Calculated properties

Crystal & Symmetry & System & Method & Remark & Result \\
\hline
Ga2AlP3 & P3m1 & (11-20) surface, 7.7 Å film & PBEsol & - & mean distance to the nearest neighbour 2.332 Å; distance between the film's outermost nuclei 6.239 Å; shortest distance between two atoms 2.318 Å \\
CHfN$_{2}$Ti$_{2}$ (0 1 0) surface & Immm & 8.8 Å film & r²SCAN & - & mean distance to the nearest neighbour 2.111 Å; distance between the film's outermost nuclei 6.680 Å; shortest distance between two atoms 2.016 Å \\
SbVS4 & P2/m & sheet, 1 layer & PBE+D3(BJ) & doubtful & mean distance to the nearest neighbour 2.402 Å; height between the outermost atoms 2.876 Å; lattice constant a 3.449 Å; lattice constant b 6.280 Å \\
Hg2SSe & P3m1 & (11-20) surface, 6.5 Å film & PBE & - & mean distance to the nearest neighbour 2.557 Å; distance between the film's outermost nuclei 4.737 Å; shortest distance between two atoms 2.483 Å \\
cadmium chloride (CdCl$_{2}$) & R$\bar{3}$m & 2D sheet, 3 layers & r2SCAN+D3(BJ) & - & mean distance to the nearest neighbour 2.643 Å; height between the outermost atoms 14.66 Å; mean spacing of the layers 5.880 Å \\
AsGeHgN (11$\bar{2}$0) surface & P3m1 & 5.8 Å film & PBE & - & mean distance to the nearest neighbour 2.058 Å; distance between the film's outermost nuclei 4.442 Å; shortest distance between two atoms 1.751 Å \\
rock-salt tin selenide (1 1 0) surface & Fm$\bar{3}$m & 10.5 Å film & PBEsol & - & mean distance to the nearest neighbour 2.858 Å; distance between the film's outermost nuclei 8.153 Å; shortest distance between two atoms 2.826 Å \\
S$_{3}$Sc$_{4}$SeTe$_{2}$ & - & 2D sheet & PBE & - & mean distance to the nearest neighbour 2.601 Å; height between the outermost atoms 6.888 Å; lattice constant a 3.568 Å; lattice constant b 14.52 Å; mean distance from Te to its 3 nearest neighbours 2.909 Å; mean distance from S to its 3 nearest neighbours 2.562 Å \\
GaLi$_{2}$Pt (1 1 0) surface & F$\bar{4}$3m & 6.3 Å film & PBEsol & - & mean distance to the nearest neighbour 2.520 Å; distance between the film's outermost nuclei 4.818 Å; shortest distance between two atoms 2.426 Å \\
Al$_{12}$Nb (0 0 1) surface & Im$\bar{3}$ & 11.4 Å film & PBEsol & - & mean distance to the nearest neighbour 2.723 Å; distance between the film's outermost nuclei 10.08 Å; shortest distance between two atoms 2.630 Å \\
L11 CuPt (11$\bar{2}$0) surface & - & 9.6 Å film & PBE & - & mean distance to the nearest neighbour 2.615 Å; distance between the film's outermost nuclei 8.023 Å; shortest distance between two atoms 2.579 Å \\
AgAl (11$\bar{2}$0) surface & P$\bar{6}$m2 & 5.8 Å film & PBEsol & - & mean distance to the nearest neighbour 2.646 Å; distance between the film's outermost nuclei 4.042 Å; shortest distance between two atoms 2.644 Å \\
M'-lutetium tantalate (0 1 0) surface & - & 10.8 Å film & PBEsol & - & mean distance to the nearest neighbour 1.953 Å; distance between the film's outermost nuclei 9.942 Å; shortest distance between two atoms 1.848 Å \\
HfNZr (1 0 0) surface & Pmn2$_{1}$ & 4.9 Å film & PBE & - & mean distance to the nearest neighbour 2.121 Å; distance between the film's outermost nuclei 3.149 Å; shortest distance between two atoms 2.060 Å \\
MgO$_{2}$Zn (0 1 0) surface & Cm & 5.0 Å film & PBE & - & mean distance to the nearest neighbour 1.919 Å; distance between the film's outermost nuclei 3.312 Å; shortest distance between two atoms 1.877 Å \\
IrSi$_{2}$ (1 1 1) surface & Fm$\bar{3}$m & 16.4 Å film & r²SCAN & - & mean distance to the nearest neighbour 2.434 Å; distance between the film's outermost nuclei 14.42 Å; shortest distance between two atoms 2.413 Å \\
3R-copper indium oxide (11$\bar{2}$0) surface & - & 8.3 Å film & PBEsol & - & mean distance to the nearest neighbour 1.896 Å; distance between the film's outermost nuclei 6.595 Å; shortest distance between two atoms 1.805 Å \\
GeSi2N4 & P21/m & (100) surface, 13.5 Å film & PBEsol & - & mean distance to the nearest neighbour 1.736 Å; distance between the film's outermost nuclei 12.92 Å; shortest distance between two atoms 1.639 Å \\
AsGa$_{2}$InP$_{2}$ & - & (100)-oriented slab, about 8 Å thick (on the ordered crystal's own axes), with N for the outermost As & PBE & - & mean distance to the nearest neighbour 2.276 Å; height between the outermost atoms 6.399 Å; distance from a replaced site to the nearest atom of the rest of the film 1.905 Å \\
O$_{4}$SiSn (1 1 0) surface & C222$_{1}$ & 5.1 Å film & PBEsol & - & mean distance to the nearest neighbour 1.709 Å; distance between the film's outermost nuclei 2.930 Å; shortest distance between two atoms 1.617 Å \\
KIn2Ga2 & I4/mmm & (100) surface, 9.2 Å film & PBEsol & - & mean distance to the nearest neighbour 2.849 Å; distance between the film's outermost nuclei 7.484 Å; shortest distance between two atoms 2.541 Å \\
zinc silicate (Zn$_{2}$SiO$_{4}$) & Pbam & (0 1 0) face, 4.7 Å film & PBEsol & - & mean distance to the nearest neighbour 1.819 Å; distance between the film's outermost nuclei 2.986 Å; shortest distance between two atoms 1.780 Å \\
zirconium carbosulfide MAX phase (11$\bar{2}$0) surface & - & 6.8 Å film & PBEsol & - & mean distance to the nearest neighbour 2.305 Å; distance between the film's outermost nuclei 5.451 Å; shortest distance between two atoms 2.202 Å \\
Ge$_{6}$NbTa$_{2}$ (0 0 1) surface & C222 & 20.4 Å film & PBE & - & mean distance to the nearest neighbour 2.639 Å; distance between the film's outermost nuclei 18.62 Å; shortest distance between two atoms 2.566 Å \\
C$_{2}$TiZr (0 1 0) surface & Pmmn & 7.2 Å film & PBEsol & - & mean distance to the nearest neighbour 1.944 Å; distance between the film's outermost nuclei 5.985 Å; shortest distance between two atoms 1.589 Å \\
aluminum monoxycarbide (Al$_{2}$CO) & P$\bar{6}$m2 & (11$\bar{2}$0) face, 3.5 Å film & r²SCAN & - & mean distance to the nearest neighbour 1.890 Å; distance between the film's outermost nuclei 2.361 Å; shortest distance between two atoms 1.855 Å \\
ferroelectric lithium niobate (11$\bar{2}$0) surface & R3c & 10.3 Å film & PBEsol & - & mean distance to the nearest neighbour 1.878 Å; distance between the film's outermost nuclei 9.624 Å; shortest distance between two atoms 1.767 Å \\
Al2CTe & R3m & (11-20) surface, 3.6 Å film & PBEsol & - & mean distance to the nearest neighbour 2.063 Å; distance between the film's outermost nuclei 2.697 Å; shortest distance between two atoms 1.870 Å \\
manganese bismuth (MnBi) & P6$_{3}$/mmc & (10$\bar{1}$0) face, 7.5 Å film & PBE & - & mean distance to the nearest neighbour 2.792 Å; distance between the film's outermost nuclei 6.245 Å; shortest distance between two atoms 2.734 Å \\
GaN$_{2}$Sc (11$\bar{2}$0) surface & P3m1 & 5.1 Å film & PBE & - & mean distance to the nearest neighbour 1.956 Å; distance between the film's outermost nuclei 3.544 Å; shortest distance between two atoms 1.872 Å \\
rutile-type tungsten dioxide (1 0 0) surface & - & 10.0 Å film & PBE & - & mean distance to the nearest neighbour 1.938 Å; distance between the film's outermost nuclei 10.08 Å; shortest distance between two atoms 1.879 Å \\
YSi2 & P6/mmm & (11-20) surface, 4.1 Å film & PBEsol & - & mean distance to the nearest neighbour 2.618 Å; distance between the film's outermost nuclei 2.167 Å; shortest distance between two atoms 2.419 Å \\